| formula | space group | system | experiment | functional | remark | result |
|---|---|---|---|---|---|---|
| PbCl2 | Fm-3m, no. 225 | - | - | optB88-vdW | - | direction-averaged hole mass mh (harmonic mean) 1.477 m_0 |
| YSeH | P-6m2, no. 187 | under uniaxial strain of +0.8% in the [11-20] direction | - | DFT-PBEsol | - | shear modulus (VRH average) 69.64 GPa; modulus of elasticity (Hill average) 165.7 GPa; energy relative to the unstrained structure 0.473 meV per atom; axial stress under uniaxial loading (tensile positive) 1.289 GPa; ν_VRH 0.189 |
| TiTa2Al | P4/mmm, no. 123 | - | - | DFT-r2SCAN | - | wavenumber of the lowest-lying optical phonon at the Brillouin zone centre (negative if imaginary) 112.7 cm⁻¹ |
| AlB2-type TaB2 | P6/mmm, no. 191 | strained +5.4% in shear between [1-100] and [0001] | - | MACE-MPA-0 (machine-learned potential) | without LO-TO splitting | top zone-centre optical mode 751 cm⁻¹ |
| Ba2MgWS6 | Fm-3m, no. 225 | - | - | TPSS | doubtful: it includes the strain energy of another functional's geometry | formation energy from the elements -1.30 eV/atom |
| GaBNP | P3m1, no. 156 | +1.2% (0001) biaxial strain | - | AM05 | - | electron band mass 0.24 m_0 |
| BGaP2 | R3m, no. 160 | - | - | DFT (LDA) | - | direction-averaged hole mass mh (harmonic mean) 0.259 m_0 |
| AlBPSb | P3m1, no. 156 | at 6 GPa | - | DFT-PBEsol | - | change in cell volume -5.671 % |
| CuAl2 | P-3m1 | - | - | DFT-PBE | - | DOS within ~0.2 eV of EF 0.233 states/eV per atom |
| Cs3Bi | Fm-3m, no. 225 | - | - | PBE+D3 | doubtful: the gap is so narrow that the bands may be inverted | direction-averaged hole mass mh (harmonic mean) 0.668 m_0 |
| zinc-blende InP | F-43m | at 4 GPa | InP (zincblende, F-43m) at ambient pressure: electron mass = 0.078 m_e | DFT-PBE | - | electron band mass 0.07 m_0 |
| TaWMoRh | F-43m, no. 216 | - | - | DFT-PBE | - | DOS within ~0.2 eV of EF 1.213 states/eV per atom; average vF 3.156 10⁵ m/s |